compound, space group, method, shortest Ho–O bond length [angstrom], shortest Cu–S bond length [angstrom], shortest Cu–Se bond length [angstrom]
Ho2Cu2O2SeS, "P4mm, no. 99", r2SCAN, 2.21, 2.36, 2.54